Calculated properties

## anatase HfO2 (space group I41/amd), +2% uniaxial strain along [001]
GGA-PBEsol results
lowest Γ-point phonon frequency excluding acoustic modes (imaginary reported as negative): 115.5 cm^-1
κl,avg (300 K): 15.73 W m-1 K-1
lattice thermal conductivity perpendicular to the c axis at 300 K: 19.30 W m-1 K-1
κL,c(300 K): 8.596 W m-1 K-1
average κL at 300 K (isotopically pure): 15.79 W m-1 K-1
expt.: unstrained HfO2 (monoclinic, P21/c): thermal conductivity 1.67 W/(m K) (311 K), thermal conductivity 1.14 W/(m K); unstrained HfO2 (phase not stated): thermal conductivity 1.7 W/(m K)

## ScTlGeCl₆ (space group P312)
GGA-PBEsol results
lowest Γ-point phonon frequency excluding acoustic modes (imaginary reported as negative): 23.06 cm^-1
average high-frequency dielectric constant: 3.961
zero-frequency electronic refractive index (directional average): 1.990
optical birefringence (extraordinary minus ordinary): -0.157

## NaZnCl₃ (space group Cmc2₁)
r2SCAN+D3(BJ) results
lowest Γ-point phonon frequency excluding acoustic modes (imaginary reported as negative): 29.47 cm^-1
average high-frequency dielectric constant: 2.664
zero-frequency electronic refractive index (directional average): 1.632

## SrCaZnTeO6 (space group Cm)
HSEsol+SOC results
lowest Γ-point phonon frequency excluding acoustic modes (imaginary reported as negative): 24.21 cm^-1